Computed values

At the r²SCAN level, Sc2TiCo5Si2 (scandium titanium cobalt silicide) (P4/mbm) shows a silicon 3p occupation number per atom of 3.1 and a Si 3p-band center vs. EF (occupied states) of -4.23 eV.

According to r²SCAN, Ti3Ni3Pt2 (Pmmm) has an interband ε2 at 0.5 eV of 40, an interband ε2 at 0.75 eV of 43, an interband ε2 at 1 eV of 43, an interband ε2 at 1.25 eV of 42, an interband ε2 at 1.5 eV of 33 and an interband ε2 at 2 eV of 32.